With r²SCAN, we obtain for the (10-10) CoMoAs₂ surface (space group P6₃/mmc) (thickness t = 14.8 Å) a DOS within ~0.2 eV of E_F of 0.614 states/eV per atom.
Calculations on a neutral vacant O site (site 1 of 8) in Na₂Te₃Mo₃O₁₆ (space group C2) (24-atom supercell, referenced to the pure elements) with GGA-PBEsol yield an E_f of 3.02 eV.
Calculations on the (11-20) CuO₂Br surface (space group R-3m) (thickness t = 6.3 Å) with HISS yield a net magnetization of 0.25 μB per atom.
With HSE06+D3(BJ), we obtain for a substitutional C impurity at the S site in 2H-tantalum disulfide (1 out of 16) a DOS within ~0.4 eV of E_F of 0.340 states/eV per atom.
Calculations on a (001) film of ScVSb (≈13-Å-thick layer, indices in the ordered crystal's lattice basis) with BEEF-vdW yield an electron work function of 3.95 eV.
Calculations on a sheet of ZrBrCl (space group R3m) (thickness of 3 layers) with HSE06+D3(BJ) yield a calculated energy band gap of 0.72 eV.
With DFT-LDA, we obtain for the (10-11) Co₅Te₆ surface (space group R-3) (thickness t = 10.8 Å) a DOS within ~0.2 eV of E_F of 0.912 states/eV per atom.
With r²SCAN, we obtain for a neutral Ir-on-Rh antisite in Ir3Rh (space group C2/m) (32-atom cell, Ir-rich) an E_f of -0.01 eV.
With r²SCAN+SOC, we obtain for the (10-10) HfPdAs surface (space group P-62m) (thickness t = 17.2 Å) a calculated energy band gap of 0.00 eV.
With DFT-LDA, we obtain for a substitutional Pb impurity at the Sn site in Ag₂ZnSnS₂Te₂ (space group Fmm2) (1 out of 4) a calculated energy gap between occupied and unoccupied states of 0.000 eV.
With HSE, we obtain for Co2NiAl (space group I-4m2) a DOS within ~0.4 eV of E_F of 0.359 states/eV per atom, a DOS spin polarization near E_F of -24.49 % and a maximum spin magnetic moment on a single atom of 1.910 Bohr magnetons.
Calculations on the (100) Pu₂Ni₂Sn surface (space group P4/mbm) (thickness t = 3.5 Å) with GGA-PBEsol (remark: not the ground state) yield a net magnetization of 2.23 μB per atom.